| Formula | Space group | Method | DD-r²SCANH E_g(min. direct) − E_g(fundamental) [eV] |
|---|---|---|---|
| HfSeS | P2_1/m, no. 11 | DD-r2SCANH with spin-orbit coupling | 0.19 |